the study of a defect (r2SCAN+rVV10, against HSE06's band edges, with one trapped carrier's self-interaction removed) predicts that As on Te's site in Mg2CdZn2Te5 in I-4m2 has a ΔE_f of the defect at midgap under optimal growth conditions for its formation of 0.27 eV and a ΔH_f of the defect at E_F = E_VBM + E_g/2 on its energetically preferred site, in its most favorable growth limit of 0.27 eV.

the study of a defect (r2SCAN+rVV10, against HSE06's band edges, with one trapped carrier's self-interaction removed) gives interstitial N (N(i)) in ZnIn2SnAs4 in I-42m a ΔE_f of the defect at midgap under optimal growth conditions for its formation of 3.81 eV and an interstitial formation energy at mid-gap (elemental reference) of 2.78 eV.

the study of a defect (r2SCAN, against HSE06's band edges, with one trapped carrier's self-interaction removed) predicts that Ti on Si's site in Ga4SiO8 in C2/m has a ΔE_f of the defect at midgap under optimal growth conditions for its formation of -0.42 eV.

the study of a defect (r2SCAN, against HSE06's band edges) gives interstitial Na (Na(i)) in pyrochlore La2Hf2O7 in Fd-3m a ΔE_f of the defect at midgap under optimal growth conditions for its formation of 0.54 eV and an interstitial incorporation energy of sodium from its elemental phase, with the Fermi level at the centre of the band gap of 0.54 eV.

the study of a defect (r2SCAN+rVV10, against HSE06's band edges) predicts that Sb substituting for Te (Sb(Te)) in Mg3ZnTe4 in P-43m has a ΔE_f of the defect at midgap under optimal growth conditions for its formation of 0.99 eV.

the study of a defect (r2SCAN, against HSE06's band edges) predicts that interstitial As (As(i)) in AgCuHgGeTe4 in I-4 has a ΔE_f of the defect at midgap under optimal growth conditions for its formation of 1.73 eV and an interstitial formation energy at mid-gap (elemental reference) of 1.63 eV.

the study of a defect (r2SCAN+rVV10, against HSE06's band edges) predicts that Fe substituting for Ni (Fe(Ni)) in O1-NiO2 has a ΔE_f of the defect at midgap under optimal growth conditions for its formation of 0.55 eV.

the study of a defect (r2SCAN, against HSE06's band edges, with one trapped carrier's self-interaction removed) predicts that In on Ge's site in Mg2GeO4 in Pnma has a ΔE_f of the defect at midgap under optimal growth conditions for its formation of 2.38 eV.

the study of a defect (r2SCAN+rVV10, against HSE06's band edges) gives Ga substituting for Ge (Ga(Ge)) in MgGeSb2 in I-42d a ΔE_f of the defect at midgap under optimal growth conditions for its formation of -0.07 eV.

the study of a defect (r2SCAN+rVV10, against HSE06's band edges) predicts that interstitial Cu (Cu(i)) in MgHg2Te3 in Cc has a ΔE_f of the defect at midgap under optimal growth conditions for its formation of 0.63 eV and an interstitial formation energy at mid-gap (elemental reference) of 0.63 eV.

the study of a defect (r2SCAN+rVV10, against HSE06's band edges) predicts that interstitial F (F(i)) in BiSb3Te6 in R-3m has a ΔE_f of the defect at midgap under optimal growth conditions for its formation of 0.95 eV and an interstitial formation energy at mid-gap (elemental reference) of -2.38 eV.

the study of a defect (r2SCAN+rVV10, against HSE06's band edges) gives Cd substituting for In (Cd(In)) in InAl3Sb4 in P-43m a ΔE_f of the defect at midgap under optimal growth conditions for its formation of 0.09 eV.

the study of a defect (r2SCAN+rVV10, against HSE06's band edges) predicts that interstitial O (O(i)) in Ag2In2Se3S in C2 has a ΔE_f of the defect at midgap under optimal growth conditions for its formation of 1.82 eV and an interstitial formation energy at mid-gap (elemental reference) of -0.20 eV.

the study of a defect (r2SCAN, against HSE06's band edges) gives Ag substituting for Si (Ag(Si)) in wurtzite SiC a ΔE_f of the defect at midgap under optimal growth conditions for its formation of 6.29 eV.

the study of a defect (r2SCAN, against HSE06's band edges) predicts that vanadium substituting for Ge in Mg2SnGeP4 in I-4 has a ΔE_f of the defect at midgap under optimal growth conditions for its formation of 1.69 eV and a ΔH_f of the defect at E_F = E_VBM + E_g/2 on its energetically preferred site, in its most favorable growth limit of 1.69 eV.

the study of a defect (r2SCAN, against HSE06's band edges) gives Ca substituting for Y (Ca(Y)) in YWN3 in C2/c a ΔE_f of the defect at midgap under optimal growth conditions for its formation of 1.26 eV.